First-principles data

Formula; System; Functional; Remark; Shortest bond from adsorbate S to surface Co [Å]
MeSH adsorbed on bare Co(0001); coverage 1.19 per nm², intact; rev-vdW-DF2; at best metastable, as a reacted form is lower in r2SCAN+rVV10; 2.20